formula	space group	case	theory	result
beta-anhydrous magnesium sulfate	-	-	evGW0 from r2SCAN	least direct gap by evGW0 10.18 eV
trilithium borate	R-3c, rhombohedral	no spin	PBE	formation energy -2.18 eV per atom
VCoGa8	Imma	-	r2SCAN	volume 17.5 Å³ per atom
Ni6Ge2P	P-6, hexagonal	-	r2SCAN	volume 11.6 Å³ per atom
dicadmium stannate	Pbam, orthorhombic	-	PBE	formation energy -1.30 eV per atom
NaMnTiF6 (sodium manganese titanium fluoride)	P312, trigonal	-	r2SCAN	density 3.29 g/cm³; energy above competing phases 40 meV/atom; cohesive energy 4.82 eV/atom
Y2Bi3O6I3	Fmm2	-	r2SCAN+D4	magnetic moment 0.00 μB per atom
Rb3Mo7S14F3	C2/m, monoclinic	-	r2SCAN+rVV10	formation energy -1.37 eV per atom
KUCu2P2 (potassium uranium copper phosphide)	P-3m1, trigonal	-	PBE	largest atomic moment 1.92 μB; magnetisation 0.00 T; size of the spin polarisation at Fermi level 0.0 %; lead of parallel spins over the best other order -3 meV per magnetic atom
LiMnSbTe3	Cm, monoclinic	-	r2SCAN+rVV10	largest atomic moment 4.39 μB; magnetisation 0.00 T; lead of parallel spins over the best other order -14 meV per magnetic atom
rubidium polyphosphate	Pnma, orthorhombic	-	DD-r2SCANH with spin-orbit coupling	excess of the least direct gap over the band gap by DD-r2SCANH 0.00 eV
AcBe2F7 (actinium beryllium fluoride)	R-3, rhombohedral	-	HSE06	calculated least direct gap 9.87 eV
CsFeGeO4	Cc, monoclinic	-	r2SCAN	magnetic moment 0.00 μB per atom
FeCrO4(OH)	C2/c, monoclinic	-	r2SCAN+U	magnetic moment 0.00 μB per atom
BaFe2OS2	Pmmn	-	PBE	magnetic moment 0.00 μB per atom
barium titanium trisulfide	Cmc21, orthorhombic	-	PBE	formation energy -1.70 eV per atom